First-principles data

At the r²SCAN with HSE06 band edges level, a Ga-for-Sr substitution (Ga_Sr) in Aurivillius-phase strontium bismuth tantalate (Cmc2₁) (remark: such peaks were too low in GaN; this method missed its lab check on levels) shows a photoluminescence peak energy for radiative recombination of a valence-band hole with the defect in charge state -1 of 1.15 eV.

According to r²SCAN with HSE06 band edges, a Nb-for-In substitution (Nb_In) in ordered In₀.₂₅Al₀.₇₅P (P4̄3m) (ordered phase of the alloy) (remark: such peaks were too low in GaN) has a peak photon energy emitted if electron capture by the +1 charge state is radiative of 1.23 eV.

According to r²SCAN with HSE06 band edges, vanadium (V, which isn't a vacancy) on Hf's site in HfO2 (P42/nmc) (remark: a charge may not be stable; such peaks were too low in GaN; this method missed its lab check on levels) has a peak photon energy emitted if electron capture by the 0 charge state is radiative of 1.96 eV.

According to r²SCAN with HSE06 band edges, a Ni-for-Ti substitution (Ni_Ti) in PZT 50/50 (R3m) (remark: a charge may not be stable; such peaks were too low in GaN; this method missed its lab check on levels) has a peak photon energy emitted if electron capture by the -1 charge state is radiative of 1.76 eV.